PW91 predicts that AgTlGe2O6 (R-3) has a m$_e$* of 0.30 m0.
r2SCAN meta-GGA gives orthorhombic Pb$_2$BiTaO$_6$ (Pmm2, orthorhombic) a m$_e$* of 0.54 m0.
r2SCAN meta-GGA gives Ge3Si5 (Amm2) (-2% biaxial strain in the (100) plane) a m$_e$* of 0.25 m0.
DFT-LDA predicts that tetragonal Al$_3$InN$_4$ (I4/mmm, tetragonal) (+1.2% uniaxial strain along [001]) has a m$_e$* of 0.34 m0.
DFT (PBEsol) predicts that InAl4N5 (R-3m) (-2.25% biaxial strain in the (0001) plane, other dimensions held) has a m$_e$* of 0.55 m0.
GLLB-SC gives a freestanding sheet of SnBiSbTe$_4$ a m$_e$* of 0.13 m0.
DFT (PBEsol) gives tetragonal Pb$_3$Ti$_2$SiO$_9$ (P4/mmm, tetragonal) a m$_e$* of 0.62 m0.
PW91 predicts that rhombohedral YGaO$_3$ (R-3c, rhombohedral) has a m$_e$* of 0.50 m0.
mBJ gives monoclinic Ga$_4$PAs$_2$Sb (Pm, monoclinic) a m$_e$* of 0.08 m0.
DFT-LDA predicts that cubic Cs3Sb (Fm-3m) has a m$_e$* of 0.39 m0.
PBE+D3(BJ) predicts that monoclinic InGaN$_2$ (Cm, monoclinic) (+5.4% shear strain between [100] and [010]) has a m$_e$* of 0.05 m0.
DFT (PBE) gives trigonal Si$_6$GeC$_5$ (P31m, trigonal) (-3% uniaxial strain along [11-20]) a m$_e$* of 0.32 m0.